Simulation summary

crystal  space group  case  theory  result
A15 Fe  -  biaxially strained by -1.2% in the (001) plane  MEAM (force field)  E_strained − E_unstrained 3.942 meV per atom; mean in-plane normal stress in the tension-positive convention -4.505 GPa
wurtzite BP  P6₃mc  uniaxially strained by -1.6% along [0001]  GFN1-xTB (tight binding)  E_strained − E_unstrained 4.046 meV per atom; σ_uniaxial (tensile > 0) -6.837 GPa
rubidium potassium sodium sulfide RbK₃Na₄S₄  I4mm  [100]–[001] shear strain: +1.8%  DFT (PBEsol)  E_strained − E_unstrained 0.319 meV per atom; shear stress τ 0.220 GPa
rutile SnO₂  P4₂/mnm  biaxially strained by -1% in the (110) plane  DFT (r2SCAN)  E_strained − E_unstrained 4.657 meV per atom; mean in-plane normal stress in the tension-positive convention -5.785 GPa
gallium niobium oxide GaNbO₄  C2/m  biaxially strained by +3% in the (010) plane  DFT (r2SCAN)  E_strained − E_unstrained 19.47 meV per atom; mean in-plane normal stress in the tension-positive convention 7.688 GPa
Sn₂GeSi₉  P3m1  +2.4% [0001] uniaxial strain, lateral dimensions fixed  SevenNet-l3i5 (machine-learned potential)  E_strained − E_unstrained 4.802 meV per atom; σ_uniaxial (tensile > 0) 2.724 GPa
In2Ga2AlAs5  I-4m2  +1.6% biaxial strain in the (001) plane  PET-OMat-S (machine-learned potential)  E_strained − E_unstrained 3.461 meV per atom; mean in-plane normal stress in the tension-positive convention 1.321 GPa
LaAuSe2  C2/m  -3% biaxial strain in the (001) plane  DFT (PBEsol)  E_strained − E_unstrained 8.038 meV per atom; mean in-plane normal stress in the tension-positive convention -1.524 GPa
GeSi₃  P6̄m2  biaxially strained by -3% in the (0001) plane  DFT (r2SCAN)  E_strained − E_unstrained 28.71 meV per atom; mean in-plane normal stress in the tension-positive convention -7.714 GPa
zinc oxide ZnO  R3m  uniaxially strained by +1.5% along [0001]  DFT (r2SCAN)  E_strained − E_unstrained 1.246 meV per atom; σ_uniaxial (tensile > 0) 2.432 GPa
mercury indium aluminum iodide Hg₂InAlI₄  P1  biaxially strained by +2.25% in the (001) plane  DFT (PBEsol)  E_strained − E_unstrained 2.545 meV per atom; mean in-plane normal stress in the tension-positive convention 0.477 GPa
YAgSSe  Cmm2  uniaxially strained by +1.5% along [010]  DFT (r2SCAN)  E_strained − E_unstrained 1.418 meV per atom; σ_uniaxial (tensile > 0) 1.299 GPa
BeHg₃TeS₃  R3m  uniaxially strained by -0.8% along [11̄00]  DFT (PBEsol)  E_strained − E_unstrained 0.231 meV per atom; σ_uniaxial (tensile > 0) -0.385 GPa
CuAu-ordered CuInS₂  P4̄m2  biaxially strained by +0.5% in the (001) plane  PET-MAD-S 1.6+D3(BJ) (machine-learned potential)  E_strained − E_unstrained 0.221 meV per atom; mean in-plane normal stress in the tension-positive convention 0.336 GPa
Ir-Co-Ni compound Ir₂CoNi  C2/m  uniaxially strained by +1.5% along [100]  MACE-MPA-0 (machine-learned potential)  E_strained − E_unstrained 3.562 meV per atom; σ_uniaxial (tensile > 0) 5.779 GPa
indium gallium aluminum arsenide InGa₂Al₃As₆  P3m1  biaxially strained by +4.5% in the (0001) plane  r²SCAN+D3(BJ)-ATM  E_strained − E_unstrained 45.30 meV per atom; mean in-plane normal stress in the tension-positive convention 6.354 GPa